First-principles data

elementary step cyclo[CH(O)CHCHCHCH]* → cyclo[CCHCH(O)CHCH]* + H* on the Mo(321) surface | rev-vdW-DF2 (remark: not checked against measurements) | ΔE_rxn (species adsorbed separately): -0.15 eV
gas-phase dissociation NiF(acac) → Ni(acac) + F, acac: acetylacetonato | ωB97M-V//ωB97X-D3(BJ) (remark: not checked against measurements) | BDE at 0 K: 4.63 eV
gaseous Mn(OH)2⁻, quintet, anion of: dihydroxomanganese | ωB97X-D3(BJ) | zero-point energy: 0.642 eV | harmonic wavenumber of the lowest-frequency vibration: 110 cm-1 | highest harmonic frequency: 3870 cm-1
buckled-dimer Si0.5Ge0.5(100)p(2×2) surface without adsorbates, surface Si atom (bonded to 3 Ge; 0.9 Å below the surface's top heavy atom) | HSE06 ΔSCF on r2SCAN+rVV10 geometries (remark: one random arrangement of the alloy; less sure, as electrons probably drifted into a level that the hole pulls down) | Si 2p3/2 BE (vs. E_vac, one-point calibration to experiment): 104.51 eV | Si 2p3/2 binding energy shift relative to the substrate peak: 0.28 eV
a-InZnO (In:Zn = 1:1), O atom (bonded to 2 In and 2 Zn at 2.06 to 2.41 Å), defect-free, quenched sample 1 | HSE06 on r2SCAN geometries (remark: such values missed their lab check; a learned potential made the glass) | nuclear quadrupole coupling constant C_Q of ¹⁷O: -1.49 MHz
thermal ALD of RuAl on Al-terminated RuAl(100) from RuCp2, then AlH3(N(CH3)3), doses: 10 Pa for 2 s then 100 Pa for 10 s, with 5 s purges | a mean-field microkinetic model on r2SCAN+rVV10//rev-vdW-DF2 (worse than guessing on published processes) (remark: this model missed its lab check; the model has no sink for the precursor's carbon, so any that stays limits growth; no growth of RuAl, with solid C favoured; that may be false, as this functional puts deposition too far uphill; not yet steady) | net growth per cycle of aluminum at a deposition temperature of 200 °C: 0.036 atoms/nm² | net growth per cycle of ruthenium at a deposition temperature of 200 °C: 0.00 atoms/nm²
gaseous Hf(SiMe3)(NMe2)3 | PBE0-D3(BJ) | electric dipole moment: 2.67 D | energy of the highest occupied molecular orbital: -5.65 eV | calculated ε_LUMO − ε_HOMO: 5.30 eV | E_ZPE: 931.9 kJ mol⁻¹ | absolute entropy at 298 K (standard state): 681 J/(mol K) | harmonic wavenumber of the strongest infrared band: 2974 cm-1
non-crystalline InGaZnO4, In atom (bonded to 4 O and 1 H; to 5 O without the defect; 1.89 Å from the defect) at an O vacancy holding two H (charge +2; as one H on metal and a hydroxyl; the missing O was bonded to 2 In, 1 Ga and 1 Zn; nearest metals In at 2.0 Å, Zn at 2.1 Å, Ga at 2.3 Å, In at 2.8 Å and Zn at 3.2 Å) | LAK on r2SCAN geometries (remark: such values missed their lab check, which had only other elements; a learned potential made the glass) | ¹¹⁵In NQCC (C_Q): -119 MHz